With scalar-relativistic CCSD(T), we obtain for an isolated neutral Mg–Pb atom pair (lowest-energy electronic solution found, vs. two non-interacting atoms) (remark: not checked against measurements; lacks spin-orbit coupling, which matters here) an E_int at R = 1 Å of 130.5 eV, an E_int at R = 1.1 Å of 84.61 eV, an E_int at R = 1.2 Å of 56.01 eV, an E_int at R = 1.3 Å of 37.79 eV, an E_int at R = 1.4 Å of 25.93 eV and an E_int at R = 1.5 Å of 17.97 eV.
Calculations on an isolated neutral He–Si atom pair (lowest-energy electronic solution found, vs. two non-interacting atoms) with scalar-relativistic r²SCAN (remark: not checked against measurements) yield an E_int at R = 0.05 Å of 5835.7 eV, an E_int at R = 0.07 Å of 3751.7 eV, an E_int at R = 0.1 Å of 2257.7 eV, an E_int at R = 0.125 Å of 1595.6 eV, an E_int at R = 0.15 Å of 1178.0 eV and an E_int at R = 0.2 Å of 705.9 eV.